- tetragonal (P42/nmc) Hf0.5Zr0.5O2 doped with 12.5 at.% Ti (cation basis), epitaxial constraint: polar phase (001), biaxial strain -2%, orientation of lowest energy for this phase, 1 SQS, Hf14Zr14Ti4O64: HSE06 on r2SCAN+rVV10 geometries (remark: the same calculation in r2SCAN+rVV10 missed its lab check; the tetragonal cell is distorted, and is tetragonal only on average) relative energy with respect to the ferroelectric Pca2_1 film -8.2 meV per formula unit
- outward diffusion of Cl at the Si/Ti-terminated C54-TiSi2(131) surface, axes a < b < c, 1.4 Cl atoms/nm², from its most stable site 2.15 to 4.3 Å deep to that on the surface: RPBE on rescaled rev-vdW-DF2 geometries (remark: not checked against measurements; a host atom moved far off its site; metastable, as a structure with a displaced host atom lies over 1 eV lower; the saddle leads to a state with a displaced host atom; not the effective barrier, as the route passes a lower minimum that would trap the atom) ETS − EIS without zero-point energy 0.07 eV
- second TS of H3PO4-promoted hydrolytic Si–O bond scission in aqueous SiF3-OSiF3 (a molecular model of SiO2), 3 further explicit waters, etchant at 1 mol/L, associative path; at this point: 2 H transfers: B3LYP-D4/C-PCM Si–O distance to the leaving group 1.676 Å, magnitude of the unstable-mode frequency 548 cm^-1
- amorphous In-Ga-Zn-O (In:Ga:Zn = 3:1:2), O atom (bonded to 3 In and 1 Zn; 3.95 Å from the defect) at interstitial H (charge -1; as a hydroxyl; nearest metals Ga at 2.3 Å, In at 2.6 Å, In at 2.8 Å, In at 2.8 Å and Ga at 3.0 Å): DFT-r2SCAN (remark: such values missed their lab check; a learned potential made the glass; it may ionize in a larger cell; metals trap two of the electrons, and in HSE06 such forms are almost never as stable as charge +1) oxygen-17 quadrupolar coupling C_Q -3.40 MHz, quadrupolar asymmetry parameter ηQ 0.33
- solid AlBi(tBu)3(Et)3, molecular crystal, space group P21/c, Z = 4 in the primitive cell: PBE0-D4//rev-vdW-DF2 (remark: the same calculation in rev-vdW-DF2 missed its lab check on differences between like compounds) energy of sublimation in the static-lattice approximation 104.3 kJ mol⁻¹, ΔH_subl at 298 K (est., static energy less 2RT) 99.3 kJ mol⁻¹, ΔE_disp (D4 part of the static sublimation energy) 119.3 kJ mol⁻¹
- gaseous SiBr(NMe2)3, name: bromotris(dimethylamino)silane: binary-encounter-Bethe (BEB) theory on Hartree-Fock orbitals with an ωB97M-V threshold (remark: this method missed its lab check) peak total electron-impact ionisation cross-section 29.8 Å²
- elemental silicon, B-Ni pair (B_Si–Ni_i), charge 0, spin 1/2, about Cs symmetry, nucleus: B with 4 Si at 2.07 to 2.17 Å and 1 Ni at 2.10 Å, part of the defect, 2.1 Å from the atom with the most spin: r2SCAN on HSE06 geometries (remark: another electronic state than HSE06's; in a test radical the isotropic part was over 25% off the all-electron value) isotropic ¹¹B hyperfine coupling constant -5.70 MHz, A_dip(¹¹B) (A∥ = A_iso + 2A_dip) -0.79 MHz
- ZnTe (F-43m) with In on 1.56% of the Zn sites (2.8×10²⁰ cm⁻³), periodic array of neutral dopants, at the undoped r2SCAN+rVV10 lattice, no spin-orbit coupling: TASK on r2SCAN geometries (remark: not checked against measurements) conduction band energy at the L point with respect to the CBM in the pristine host 0.262 eV
- Pd-Al compound Pd2Al3 [P-3m1], D5₁₃ lattice, sheared in [-12-10] on (0001) with the cell free to relax all other stresses: DFT-r2SCAN (remark: the indices depend on the axes' setting, which may be turned 180° about c from the usual one) true shear stress at a shear strain of 1.4% 1.03 GPa, true shear stress at a shear strain of 3.5% 2.54 GPa, true shear stress at a shear strain of 7% 4.93 GPa, true shear stress at a shear strain of 10.5% 7.25 GPa, true shear stress at a shear strain of 14% 9.10 GPa, true shear stress at a shear strain of 17.5% 10.3 GPa
- corundum (aluminum(III) oxide), Rh-for-Al substitution, charge -1, spin 1/2, about C1 symmetry, nucleus: O with 4 Al at 1.81 to 2.01 Å, 4.27 Å from the atom with the most spin: DD-PBE0 on HSE06 geometries isotropic part of the ¹⁷O hyperfine tensor -3.85 MHz, ¹⁷O dipolar hyperfine coupling T (A∥ = a_iso + 2T) -0.59 MHz, Voronoi atomic spin population ρ 0.003 electrons
- gallium monoarsenide, Cu-Li pair (Cu_Ga–Li_i), charge -1, C3v symmetry, local vibrational mode: the highest of 2, mainly a stretch of Cu-Li: DFT-r2SCAN Δω_harm (⁷Li → ⁶Li at the defect) 26.7 cm^-1
- 4H-carborundum, Be-O pair (Be_Si–O_i), 4H polytype, charge 0, Cs symmetry, local vibrational mode: the 2nd highest of 2: RPBE at r2SCAN's lattice (remark: may lie within the host's longitudinal optical band) vibrational wavenumber in the harmonic approximation using a cell with 96 sites and a single k point 997 cm^-1
- 1L Al2SeTe2 (α-In2Se3 prototype, bottom→top Te-Al-Se-Al-Te), in a form with sixfold metals and the middle anion centred (AbCaB), on its own relaxed lattice: DFT (LDA) (remark: not checked against measurements; the gap closes away from the polar form, so it's sensitive to the k-mesh) energy relative to the polar phase 276.00 meV per 5-atom cell
- gas-phase adduct of SiH3N(CH3)2 with CH3C(O)OH preceding protonolysis to SiH3OC(CH3)(O) and HN(CH3)2, multiplicity = 1: PW6B95-D3(BJ)//ωB97X-D3(BJ) (remark: not checked against measurements) enthalpy at 298 K with respect to the infinitely separated reactants -32.4 kJ mol⁻¹
- Ga atom occupying an W site in amorphous Ta40W35Si25, unweighted average over sites: DFT-r2SCAN (remark: not checked against measurements; a learned potential made the glass; only 1 site gave a value; sites were chosen for an easy hop of the host's atom) binding energy to a neighboring W vacancy (positive = attractive) 0.18 eV, Em (hop into adjacent W vacancy) 1.82 eV, difference in vacancy-mediated diffusion activation energy from W self-diffusion, taken as barrier difference less vacancy binding energy -1.13 eV
- ZrF3 adsorbed on silicon-terminated ZrSi2(021) (lattice axes c < a < b): detailed balance with unit sticking on optB88-vdW//rev-vdW-DF2 (remark: the same calculation in rev-vdW-DF2 missed its lab check on binding energies) log10 of the rate constant for desorption in s⁻¹ at 200 °C -13.4, log10 of the rate constant for desorption in s⁻¹ at 300 °C -8.0, log10 of the rate constant for desorption in s⁻¹ at 400 °C -4.2
- missing oxygen atom in amorphous In-Sb oxide with an In-to-Sb atomic ratio of 5:1, 10 sites able to capture electrons sampled, EF − E_CBM = 0: HSE06 (relaxed in HSE06) (remark: a learned potential made the glass; not checked against measurements) percentage of sites whose stable charge state is +2 90 %, percentage of sites whose stable charge state is 0 10 %
- rupture of the Si-N bond of Si(NH2)2(OH)-N(SiH3)2 (cluster model of silicon nitride) in aqueous solution by the anion HO2⁻ with its O-O bond kept, explicit solvation by 3 further H2O, 1 mol dm⁻³ etchant, associative mechanism as an alternative to the lowest route found: ωB97M-V/C-PCM//B3LYP-D4 (remark: this method missed its lab check; ωB97M-V's Si-N barriers are far below those from measured etch rates) effective activation Gibbs energy at 25 °C (maximum rise above the lowest preceding minimum, reactants included) 65.7 kJ mol⁻¹
- silicon carbodiimide nitride [Aea2], Re-for-C substitution: DD-RSH-CAM (remark: spin-orbit coupling matters here, and is left out; less sure for a partly filled d or f shell) E(2+/+) - E_VBM 1.52 eV, E_CBM - E(2+/+) 5.94 eV, E(+/−) - E_VBM 3.37 eV, E_CBM - E(+/−) 4.09 eV
- Σ3 (11-1)/(-1-15)[1-10] asymmetric tilt grain boundary in fcc Cu, T = 0 K, tension along the boundary normal with fixed in-plane cell, bicrystal of 39 sites, 2.5 Å wide at its narrowest, 14 Å boundary separation: DFT-PBEsol (remark: not checked against measurements; the boundary gave way in part first, so it may depend much on the loading steps) change in the ideal tensile strength from the weaker perfect grain's (that being pulled the same way in its smallest cell) -24.2 %
- germanium, S–vacancy pair (S_Ge–V_Ge), at the measured lattice, charge 0, atom: Ge with 1 S at 2.42 Å and 3 Ge at 2.45 to 2.48 Å, 2.4 Å from the defect: PBEsol ΔSCF on r2SCAN geometries (remark: such values missed their lab check; the ground state's spin is unsure; one k-point can split like atoms by about 0.3 eV; less sure, as charge may have moved towards the hole) change in germanium 2p binding energy from its perfect-crystal value 0.51 eV
- amorphous indium tungsten oxide (In:W = 14:1 in atomic ratio) with interstitial hydrogen: DFT-HSE06 (remark: a learned potential made the glass; not checked against measurements; the RPA puts such levels lower in energy; single trapped electrons weren't searched, and may be lower in hybrids) SD over sites of the (+1/-1) CTL (hydridic H only at q = -1) 0.17 eV
- Ga2O3 in the amorphous state, hydroxyl's O at interstitial H (charge +1): r2SCAN with half a core hole (remark: such values missed their lab check; a learned potential made the glass; some sites include a lasting rearrangement of the glass) arithmetic mean of the oxygen K-edge onsets of 31 sites (defined at 0.25 Mb, 1 eV spectral broadening, energy axis calibrated with the measured ZnO peak) 534.43 eV, 31-site minimum of the O K-shell photoabsorption threshold Eth (0.25 Mb crossing, 1 eV smearing, calibrated to the experimental ZnO peak position) 533.74 eV, onset energy E_onset of the O K absorption edge at 0.25 Mb (largest of 31 site values, 1 eV broadening, calibrated against the measured ZnO peak) 535.21 eV, O K-edge NEXAFS onset scatter (1σ, N = 31 sites) 0.37 eV, mean O K-edge NEXAFS onset of the 26 sites having 2 Ga as bonded neighbours (threshold of 0.25 Mb, spectra broadened by 1 eV and calibrated to the experimental peak of ZnO) 534.42 eV, mean O K-edge NEXAFS onset of the 5 sites having 3 Ga as bonded neighbours (threshold of 0.25 Mb, spectra broadened by 1 eV and calibrated to the experimental peak of ZnO) 534.50 eV
- hexagonal lanthanum sesquioxide [P-3m1], Y-Y pair (Y_La–Y_La), charge +1, spin 1/2, about Cs symmetry, nucleus: La with 7 O at 2.37 to 2.71 Å, 4.34 Å from the atom with the most spin: PBEsol on HSE06 geometries Voronoi atomic spin population ρ 0.003 electrons